Formula  System  Theory  Remark  ΔGRC relative to isolated reactants (T = 25 °C) [kJ/mol]  Gibbs free energy of the first transition state (Si-F bond formation and H transfer) relative to the separated reactants at 25 °C [kJ/mol]  Gibbs free energy at 25 °C of adduct intermediate Int1 referenced to the infinitely separated reactants [kJ/mol]  Relative free energy at 25 °C of the adduct formed as the second intermediate, with the sum of the isolated reactants set to zero [kJ/mol]  G(TS3, Si-O forming) − G(separated reactants) at 25 °C [kJ/mol]  Gibbs free energy change for forming the third intermediate (adduct) from the isolated reactants at 25 °C [kJ/mol]
the aqueous cleavage of the Si-N bond of SiF3-NHSiH3 (a cluster model of silicon nitride) by HF  2 further explicit waters, etchant at 1 mol/L, associative path  ωB97M-V/C-PCM//B3LYP-D4  this method missed its lab check  33.2  38.5  31.8  -18.3  -11.9  -43.7